First-principles data

compound; case; theory; remark; core-level Hf 4f7/2 binding energy (from the vacuum level of the adsorbate-free surface, calibrated to one measured line) [eV]
fluorinated (001) surface of monoclinic HfO2 with a bridging F coverage of 7.6 nm⁻²; "surface Hf atom (bonded to 4 O and 2 F, and to Cl of the adsorbate; 1.1 Å below the adsorbate-free surface's top heavy atom) beside intact adsorbed HfCl4, coverage 0.95 per nm²"; HSE06 ΔSCF on r2SCAN+rVV10 geometries; "its lab check passed, but had no case like this; one of several forms of this termination; the surface is metastable, as it has a lower form; its calibration, in a metal, may not carry over; less sure for a transition metal in a compound"; 23.07